DFT results

## Nb2W5C7 (space group P-6m2), N substituting for C (site 2 of 4), 3.57% N
r2SCAN meta-GGA results
lattice constant a: 2.944 Å
lattice constant c: 19.96 Å
mean distance from the doped site to its 6 nearest neighbours: 2.218 Å
change in volume per atom: -0.154 %

## LaYP₂ (space group R-3m, no. 166)
r2SCAN meta-GGA results
lattice constant a: 4.156 Å
lattice constant c: 20.36 Å
density: 4.739 g/cm³
mean distance to the nearest neighbour: 2.913 Å
shortest distance between two atoms: 2.886 Å